Computed values

Formula & Symmetry & System & Theory & Resistivity ρ at 300 K [μΩ cm] \\
\hline
orthorhombic Mo4TaW3 & Pmmm & lattice parameters set to TaV3Mo4 values & PBEsol & 3.6 \\